Simulation summary

| Crystal | System | Method | Remark | Free electrons per dopant | Calculated bandgap of the undoped material [eV] |
|---|---|---|---|---|---|
| SiGe:Bi (F-43m, N_Bi = 8.7×10²⁰ cm⁻³, 3.7% of Ge sites) | ordered alloy, periodic array of neutral dopants, at the undoped r2SCAN lattice, no spin-orbit coupling | HSE06 on r2SCAN geometries | not checked against measurements | 1 | 1.100 |